m-HfO₂, nitrogen at the oxygen position paired with tantalum at the hafnium position, in its lowest form at each charge by hybrid DFT (HSE06) (remark: the supercell may bias an open shell's anisotropy; not checked against measurements) -> change in formation energy at a hydrostatic volume change of -1.5% (charge -1, Fermi level at the valence band top) 18 meV, change in formation energy at a hydrostatic volume change of +1.5% (charge -1, Fermi level at the valence band top) 5 meV, change in formation energy at -2% biaxial strain in the (001) plane (charge -1, Fermi level at the valence band top) 89 meV, change in formation energy at +2% biaxial strain in the (001) plane (charge -1, Fermi level at the valence band top) -41 meV, change in formation energy at -1% strain under uniaxial stress along [100] (charge -1, Fermi level at the valence band top) 51 meV, change in formation energy at +1% strain under uniaxial stress along [100] (charge -1, Fermi level at the valence band top) -48 meV
monoclinic ZrO₂, carbon at the oxygen position paired with strontium at the zirconium position, in its lowest form at each charge by hybrid DFT (HSE06) (remark: not checked against measurements) -> change in formation energy at a hydrostatic volume change of -1.5% (charge 0) 233 meV, change in formation energy at a hydrostatic volume change of +1.5% (charge 0) -284 meV, change in formation energy at -2% biaxial strain in the (001) plane (charge 0) 257 meV, change in formation energy at -1% strain under uniaxial stress along [100] (charge 0) 54 meV, change in formation energy at +1% strain under uniaxial stress along [100] (charge 0) -73 meV
wurtzite AlN, boron at the aluminum position paired with yttrium at the aluminum position, in its lowest form at each charge by hybrid DFT (HSE06) (remark: not checked against measurements) -> change in formation energy at a hydrostatic volume change of -1.5% (charge -1, Fermi level at the valence band top) 169 meV, change in formation energy at a hydrostatic volume change of +1.5% (charge -1, Fermi level at the valence band top) -169 meV, change in formation energy at -2% biaxial strain in the (001) plane (charge -1, Fermi level at the valence band top) 772 meV, change in formation energy at -1% strain under uniaxial stress along [100] in the most favourable orientation (charge -1, Fermi level at the valence band top) 23 meV, change in formation energy at +1% strain under uniaxial stress along [100] in the most favourable orientation (charge -1, Fermi level at the valence band top) -212 meV